Formula  Symmetry  Theory  Result
cubic FeNiGa  F-43m, #216  r²SCAN  calculated density 7.29 g/cm3; E_hull (compound itself excluded from the hull) 229 meV atom⁻¹; cohesive energy E_c 4.10 eV/atom; DOS(E_F) 0.20 per eV per atom
hexagonal Ti2V2GaAlC2  P-6m2, #187  r²SCAN  calculated density 5.23 g/cm3; E_hull (compound itself excluded from the hull) 13 meV atom⁻¹; cohesive energy E_c 5.75 eV/atom; DOS(E_F) 0.45 per eV per atom
monoclinic Zn2InNbN4  Pm, #6  r2SCAN+rVV10  calculated density 6.76 g/cm3; E_hull (compound itself excluded from the hull) 122 meV atom⁻¹; cohesive energy E_c 4.41 eV/atom
Rh4Zr3Te4  P-43m  r²SCAN  calculated density 7.98 g/cm3; E_hull (compound itself excluded from the hull) -76 meV atom⁻¹; cohesive energy E_c 5.31 eV/atom
monoclinic La2TbAu2As4  C2/m, #12  LDA  calculated density 8.89 g/cm3; E_hull (compound itself excluded from the hull) 51 meV atom⁻¹; DOS(E_F) 0.31 per eV per atom
tetragonal ThMgAl48Si10  P4/m, #83  r²SCAN  calculated density 3.15 g/cm3; cohesive energy E_c 3.66 eV/atom; DOS(E_F) 0.391 per eV per atom
triclinic La4GaIr3O12  P-1, #2  r²SCAN  calculated density 9.23 g/cm3; cohesive energy E_c 6.10 eV/atom
tetragonal Hf4ZrC4  I4/m, #87  r²SCAN  calculated density 11.21 g/cm3; E_hull (compound itself excluded from the hull) 28 meV atom⁻¹; cohesive energy E_c 7.83 eV/atom; DOS(E_F) 0.21 per eV per atom